Simulation summary

We ran r²SCAN+rVV10 on Fd-3m LuIr2(100) on 4H SiC(11-20) and found that its shortest interfacial contact distance is 2.15 Å and its interface dipole (ID) is -1.45 eV.

We ran r²SCAN+rVV10 on Cmcm ZrSi₂(010) deposited on P6₃/mmc InSe(0001) and found that its shortest interfacial contact distance is 2.71 Å and its interface dipole (ID) is -0.24 eV.

We ran r²SCAN+rVV10 on Fd3̄m PrPt₂(111) deposited on P1̄ Mg₂V₂O₇(001) and found that its shortest interfacial contact distance is 2.29 Å and its interface dipole (ID) is -0.82 eV.

We ran r²SCAN+rVV10 on R3̄m PdCoO₂(011̄2) deposited on Imma BaPbO₃(100) and found that its shortest interfacial contact distance is 1.77 Å and its interface dipole (ID) is -0.70 eV.

We ran r²SCAN+rVV10 on P6₃/mmc Os(101̄0) deposited on Pm3̄m BaZrO₃(100) and found that its shortest interfacial contact distance is 2.14 Å and its interface dipole (ID) is 1.34 eV.

When Fd3̄m LaNi₂(110) deposited on R3m BaTiO₃(112̄0) is calculated with r²SCAN+rVV10, the shortest interfacial contact distance is 1.90 Å and the interface dipole (ID) is -0.97 eV.

We ran r²SCAN+rVV10 on Im3̄m Mo(110) deposited on Pbca PdS₂(001) and found that its shortest interfacial contact distance is 2.34 Å and its interface dipole (ID) is -0.12 eV.

When Pnma FeB(110) on Fm-3m MnO(100) is calculated with r²SCAN+rVV10, the shortest interfacial contact distance is 1.97 Å and the interface dipole (ID) is 1.55 eV.

When P6₃/mmc Ti₂AlN(0001) deposited on P2₁ HfZrO₄(102) [ferroelectric hafnia (210)] is calculated with r²SCAN+rVV10, the shortest interfacial contact distance is 2.11 Å and the interface dipole (ID) is 1.70 eV.

We ran r²SCAN+rVV10 on R3̄m Bi(0001) deposited on I4̄2d AgAlS₂(110) and found that its shortest interfacial contact distance is 2.91 Å and its interface dipole (ID) is -0.91 eV.

We ran r²SCAN+rVV10 on P6̄m2 WC(101̄0) deposited on R3̄m GaGeTe(0001) and found that its shortest interfacial contact distance is 3.21 Å and its interface dipole (ID) is 0.65 eV.

When Im3̄m Ta(110) deposited on R3̄m B(101̄1) is calculated with r²SCAN+rVV10, the shortest interfacial contact distance is 2.12 Å and the interface dipole (ID) is 0.54 eV.

When F4̄3m NiMnSb(110) deposited on I4̄2d CdSnAs₂(110) is calculated with r²SCAN+rVV10, the shortest interfacial contact distance is 2.33 Å and the interface dipole (ID) is -0.02 eV.

When Cmcm YSi(010) deposited on P6₃/mmc LiO(101̄0) is calculated with r²SCAN+rVV10, the shortest interfacial contact distance is 2.01 Å and the interface dipole (ID) is 0.83 eV.

When Pm3̄m ScAl₃(111) deposited on Fm3̄m K₂SiF₆(111) is calculated with r²SCAN+rVV10, the shortest interfacial contact distance is 3.19 Å and the interface dipole (ID) is 0.99 eV.

When Fm-3m Co2FeAl(100) on F-43m ZnTe(100) is calculated with r²SCAN+rVV10, the shortest interfacial contact distance is 2.38 Å and the interface dipole (ID) is -1.47 eV.

When P6₃/mmc CuAlO₂(101̄0) deposited on Fd3̄m MgAl₂O₄(100) is calculated with r²SCAN+rVV10, the shortest interfacial contact distance is 1.81 Å.

We ran r²SCAN+rVV10 on R3̄m PtCoO₂(011̄2) deposited on R3̄m ScAlCO(101̄1) and found that its shortest interfacial contact distance is 1.98 Å and its interface dipole (ID) is 2.06 eV.

When R3̄m Y₂C(0001) deposited on P4₂/mnm ZnF₂(100) is calculated with r²SCAN+rVV10, the shortest interfacial contact distance is 2.22 Å and the interface dipole (ID) is -0.59 eV.

We ran r²SCAN+rVV10 on Fm-3m Rh(100) on Pnma LaRhO3(100) and found that its shortest interfacial contact distance is 1.97 Å and its interface dipole (ID) is 1.06 eV.

We ran r²SCAN+rVV10 on I4/mcm CuAl₂(110) deposited on Pa3̄ PtP₂(100) and found that its shortest interfacial contact distance is 2.36 Å and its interface dipole (ID) is -0.74 eV.

We ran r²SCAN+rVV10 on R3̄m Bi(0001) deposited on P6₃/mmc BaAgP(0001) and found that its shortest interfacial contact distance is 3.66 Å and its interface dipole (ID) is 2.15 eV.

We ran r²SCAN+rVV10 on Fm3̄m Cu(100) deposited on Pm3̄m SrTiO₃(100) and found that its shortest interfacial contact distance is 2.05 Å and its interface dipole (ID) is 0.60 eV.

We ran r²SCAN+rVV10 on Im3̄m Ta(100) deposited on R3̄m AgScO₂(011̄2) and found that its shortest interfacial contact distance is 2.04 Å and its interface dipole (ID) is 1.30 eV.

We ran r²SCAN+rVV10 on P6/mmm ThIr₅(0001) deposited on Pnma GeSe(100) and found that its shortest interfacial contact distance is 2.36 Å and its interface dipole (ID) is 1.24 eV.

When P63/mmc Ti2AlC(0001) on F-43m GaP(110) is calculated with r²SCAN+rVV10, the shortest interfacial contact distance is 2.43 Å and the interface dipole (ID) is 0.20 eV.

We ran r²SCAN+rVV10 on P4₂/mnm MoO₂(001) deposited on Ia3̄ Lu₂O₃(100) and found that its shortest interfacial contact distance is 1.76 Å and its interface dipole (ID) is 2.31 eV.

When P4/mmm TiAl(001) deposited on Pnna GeAsSe(001) is calculated with r²SCAN+rVV10, the shortest interfacial contact distance is 2.45 Å and the interface dipole (ID) is -0.20 eV.

We ran r²SCAN+rVV10 on I4/mmm La₂BiO₂(103) deposited on Fm3̄m Li₂S(110) and found that its shortest interfacial contact distance is 1.91 Å and its interface dipole (ID) is -0.10 eV.

We ran r²SCAN+rVV10 on P6₃/mmc Cr₂AlC(101̄0) deposited on Fm3̄m NaBr(100) and found that its shortest interfacial contact distance is 2.61 Å and its interface dipole (ID) is 0.70 eV.

We ran r²SCAN+rVV10 on P6₃/mcm Ti₅Si₃(101̄0) deposited on F4̄3m ScNiSb(110) and found that its shortest interfacial contact distance is 2.48 Å and its interface dipole (ID) is -0.27 eV.

When Pmmn Cu₃Al(001) deposited on R3̄m B(101̄1) is calculated with r²SCAN+rVV10, the shortest interfacial contact distance is 2.07 Å and the interface dipole (ID) is 0.22 eV.